Computed values

We ran r²SCAN+rVV10 on PtTe in R-3m and found that its Bader partial charge averaged over Pt sites is -0.38 e and its Bader partial charge averaged over Te sites is 0.38 e.
We ran r2SCAN on MgZr2Pt2 in P4/mbm and found that its theoretical band gap with SOC is 0.00 eV.